CuAu-I Al0.5In0.5As; DFT-PBEsol; atomic volume 25 A^3/atom
GST-225 (Ge2Sb2Te5) [P1], P1 ordered phase, 50% dissimilar pairs; DFT-PBE; atomic volume 32 A^3/atom
Ga4TeSe2S [P3m1], -3% (0001) biaxial strain; DFT (LDA); atomic volume 23 A^3/atom
SnGeN2 [Ima2], +0.5% biaxial strain in the (001) plane; DFT-PBEsol; atomic volume 14 A^3/atom
ordered InSe0.75S0.25 [P3m1]; PBE+D3(BJ); atomic volume 29 A^3/atom
ordered MoSe0.5Te1.5 [P3m1], +0.5% (0001) biaxial strain; rev-vdW-DF2; atomic volume 24 A^3/atom
InSn2N (indium tin nitride) [P63/mmc]; WC; atomic volume 21 A^3/atom
YGa3InN5 (yttrium gallium indium nitride) [Imm2]; SCAN; atomic volume 11 A^3/atom